Simulation summary

- Ru(Me-amd)2(CO) adsorbed on Al/Ru-terminated RuAl(110), Me-amd: N,N'-dimethylacetamidinate: rev-vdW-DF2 d(Ru_ads–Al_surf), shortest 2.30 Å, shortest bond from adsorbate Ru to surface Ru 2.83 Å, d(N_ads–Ru_surf), shortest 2.08 Å, d(C_ads–Ru_surf), shortest 2.08 Å, d(N_ads–Al_surf), shortest 1.94 Å, maximum Ru–N bond distance in the adsorbate 2.26 Å